DFT results

Q: What does PET-MAD-S 1.6 (machine-learned potential) give for trigonal InAl2AsP2 [P3m1]?
A: The Hill shear modulus is 37.91 GPa, the Hill-averaged Young's modulus is 96.30 GPa, the elastic tensor component C11 is 127.4 GPa, the elastic tensor component C12 is 45.05 GPa, the elastic tensor component C13 is 35.52 GPa and the elastic tensor component C33 is 141.1 GPa.

Q: What does PET-OMat-S (machine-learned potential) give for trigonal Zr3V2CN4 [P3m1]?
A: The Hill shear modulus is 123.2 GPa, the Hill-averaged Young's modulus is 315.9 GPa, the elastic tensor component C11 is 414.8 GPa, the elastic tensor component C12 is 118.0 GPa, the elastic tensor component C13 is 135.9 GPa and the elastic tensor component C33 is 599.4 GPa.

Q: What does PBEsol give for tetragonal Hg3S2Te [I-4m2]?
A: The Hill shear modulus is 13.33 GPa, the Hill-averaged Young's modulus is 36.87 GPa, the elastic tensor component C11 is 80.20 GPa, the elastic tensor component C12 is 32.90 GPa, the elastic tensor component C13 is 46.79 GPa and the elastic tensor component C33 is 60.80 GPa.

Task: estimate the PBEsol result for rhombohedral CsKRbLaI6 [R3].
Answer: Hill shear modulus 2.20 GPa, Hill-averaged Young's modulus 6.01 GPa, elastic tensor component C11 11.85 GPa, elastic tensor component C12 8.42 GPa, elastic tensor component C13 5.63 GPa and elastic tensor component C33 8.04 GPa